Simulation summary

According to PBEsol on HSE06 geometries, P on Ge's site next to a vacancy of Si in zinc-blende SiGe in F-43m (an ordered alloy, charge 0, spin 1/2, about Cs symmetry, nucleus: Ge with 3 Si at 2.40 Å, with the most spin) (remark: the isotropic part lacks core polarization) has an isotropic ⁷³Ge hyperfine constant of -128 MHz and a ⁷³Ge anisotropic hf coupling A$_{aniso}$ (A∥ = A$_{iso}$ + 2A_aniso) of -14.2 MHz.

According to hybrid DFT (HSE06), the divacancy (V$_{Ge}$–V$_{Ge}$) in diamond-cubic Ge (at the measured lattice, charge -1, spin 1/2, about Cs symmetry, nucleus: Ge with 3 Ge at 2.48 to 2.50 Å, 3.42 Å from the atom with the most spin) (remark: this charge is never the stable one; may be spin-contaminated; the isotropic part lacks core polarization) has an isotropic ⁷³Ge hyperfine constant of -141 MHz and a ⁷³Ge anisotropic hf coupling A$_{aniso}$ (A∥ = A$_{iso}$ + 2A_aniso) of -7.55 MHz.

According to r²SCAN on HSE06 geometries, N substituting for O in argutite (GeO$_2$) (charge 0, spin 1/2, about C2v symmetry, nucleus: Ge with 5 O at 1.88 to 1.89 Å and 1 N at 1.93 Å, 1.93 Å from the atom with the most spin) (remark: the isotropic part lacks core polarization) has an isotropic ⁷³Ge hyperfine constant of 14.5 MHz and a ⁷³Ge anisotropic hf coupling A$_{aniso}$ (A∥ = A$_{iso}$ + 2A_aniso) of 0.51 MHz.

At the hybrid DFT (HSE06) level, Ge on Si's site next to interstitial F in alpha-quartz SiO2 in P3221 (charge 0, spin 1/2, about C1 symmetry, nucleus: Ge with 4 O at 1.72 to 1.97 Å and 1 F at 1.82 Å, part of the defect, 1.97 Å from the atom with the most spin) (remark: HSE06, which gave the structure, may spread the hole too far; the isotropic part lacks core polarization) shows an isotropic ⁷³Ge hyperfine constant of 11.6 MHz and a ⁷³Ge anisotropic hf coupling A$_{aniso}$ (A∥ = A$_{iso}$ + 2A_aniso) of 0.53 MHz.